{"formula": "C8H12MnN10O2", "sg": "Cc", "xc": "r²SCAN+rVV10", "elastic stiffness constant C46 [GPa]": 3.2}
{"formula": "BaAgInTe3", "sg": "P21/m", "xc": "r²SCAN+rVV10", "elastic stiffness constant C44 [GPa]": 19.6, "elastic stiffness constant C55 [GPa]": 17.2, "elastic stiffness constant C66 [GPa]": 23.7, "elastic stiffness constant C15 [GPa]": -1.4, "elastic stiffness constant C25 [GPa]": 0.9, "elastic stiffness constant C35 [GPa]": 2.8}